Mn3Co4Ga (I4/mmm) | phonons alone in PBEsol, with the spins held in order, at 300 K | intrinsic (phonon-limited) resistivity ρ at room temperature 40.01 micro-ohm cm
monoclinic InTeS (P2$_{1}$/c, monoclinic) | DFT-HSE06 | calculated minimum direct band gap 1.04 eV
clinopyroxene Ge2NaO6Sc | DFT-HSE06 | calculated minimum direct band gap 5.70 eV
orthorhombic TiHf$_{2}$N (Cmmm, orthorhombic) | DFT-r2SCAN | ΔH$_{f}$ -0.9 eV/atom